LDA run on (010) Ba2Y2O5 surface (space group C2/m), 8.5 Å thin film finished: electron affinity (EA) = 0.7 eV